Calculated properties

formula & space group & functional & result \\
\hline
TlGaO2 & I-42d, #122 & HSE & computed Eg (direct) 3.46 eV; computed band gap including spin-orbit coupling 3.16 eV \\
ScAsSe2S & Pnma, #62 & HSE & computed Eg (direct) 1.39 eV \\
PbS3 & P21/m & HSE & computed Eg (direct) 0.53 eV \\
BeGaAsTe & Pmn2_1, #31 & r2SCAN+rVV10 & computed Eg (direct) 1.95 eV \\